{"compound": "the gas-phase reaction La(dmp)3 → La(dmp)2 + dmp", "system": "dmp: 3-dimethylaminopropyl", "method": "a collision-limit estimate on ωB97M(2)//PBE0-D3(BJ)", "remark": "not checked against measurements; the functionals disagree widely", "log10(k∞,max/s⁻¹) at 200 °C": -13.9, "log10(k∞,max/s⁻¹) at 300 °C": -7.7, "log10(k∞,max/s⁻¹) at 400 °C": -3.3}
{"compound": "gas-phase reaction SnMe3Cl → SnMe3 + Cl", "method": "a collision-limit estimate on CCSD(T)//PBE0-D3(BJ)", "remark": "not checked against measurements", "log10(k∞,max/s⁻¹) at 200 °C": -28.5, "log10(k∞,max/s⁻¹) at 300 °C": -20.6, "log10(k∞,max/s⁻¹) at 400 °C": -15.1}
{"compound": "gas-phase reaction AlH2F → AlH2 + F", "method": "a collision-limit estimate on CCSD(T)//PBE0-D3(BJ)", "remark": "not checked against measurements", "log10(k∞,max/s⁻¹) at 200 °C": -56.2, "log10(k∞,max/s⁻¹) at 300 °C": -43.5, "log10(k∞,max/s⁻¹) at 400 °C": -34.5}
{"compound": "gas-phase reaction SiF(NMe2)3 → SiF(NMe2)2 + NMe2", "method": "a collision-limit estimate on ωB97M-V//PBE0-D3(BJ)", "remark": "not checked against measurements", "log10(k∞,max/s⁻¹) at 200 °C": -27.1, "log10(k∞,max/s⁻¹) at 300 °C": -18.8, "log10(k∞,max/s⁻¹) at 400 °C": -13.0}
{"compound": "the gas-phase reaction TiCl2(NH2)2 → TiCl(NH2)2 + Cl", "method": "a collision-limit estimate on ωB97M-V//PBE0-D3(BJ)", "remark": "not checked against measurements", "log10(k∞,max/s⁻¹) at 200 °C": -26.7, "log10(k∞,max/s⁻¹) at 300 °C": -19.1, "log10(k∞,max/s⁻¹) at 400 °C": -13.8}
{"compound": "gas-phase reaction Ga(OtBu)3 → Ga(OtBu)2 + OtBu", "method": "a collision-limit estimate on PBE0-D3(BJ)", "remark": "not checked against measurements", "log10(k∞,max/s⁻¹) at 200 °C": -18.8, "log10(k∞,max/s⁻¹) at 300 °C": -11.9, "log10(k∞,max/s⁻¹) at 400 °C": -7.0}
{"compound": "the gas-phase reaction NbF5 → NbF4 + F", "method": "a collision-limit estimate on CCSD(T)//PBE0-D3(BJ)", "remark": "not checked against measurements", "log10(k∞,max/s⁻¹) at 200 °C": -38.6, "log10(k∞,max/s⁻¹) at 300 °C": -28.7, "log10(k∞,max/s⁻¹) at 400 °C": -21.8}
{"compound": "gas-phase reaction WO(OMe)4 → WO(OMe)3 + OMe", "method": "a collision-limit estimate on r2SCAN-D4//PBE0-D3(BJ)", "remark": "not checked against measurements", "log10(k∞,max/s⁻¹) at 200 °C": -20.7, "log10(k∞,max/s⁻¹) at 300 °C": -13.7, "log10(k∞,max/s⁻¹) at 400 °C": -8.8}